DFT results

With LAK on r2SCAN geometries, we obtain for a Zn atom (bonded to 4 O at 1.90 to 2.31 Å) in amorphous InGaZnO4 quenched at 270 K/ps (defect-free, quenched sample 8) (remark: such values missed their lab check; a learned potential made the glass) a quadrupole coupling C_Q of ⁶⁷Zn of -33.3 MHz.